{"compound": "As4 Y3", "space_group": "I-43d", "method": "BLYP", "computed bandgap [eV]": 0.00}
{"compound": "Al4 As4 S1 Zn1", "space_group": "R3m", "system": "biaxially strained by -2.4% in the (0001) plane", "method": "PBEsol", "computed bandgap [eV]": 1.09}
{"compound": "AgAlSe2", "space_group": "Amm2", "method": "r2SCAN+D3(BJ)", "computed bandgap [eV]": 0.00, "measured": "AgAlSe2 (chalcopyrite, I-42d): band gap = 2.55 eV"}
{"compound": "Cu1 Ga4 Ir3 La2", "space_group": "P-4m2", "system": "+2% biaxial strain in (110), no Poisson relaxation", "method": "HSE06", "computed bandgap [eV]": 0.00}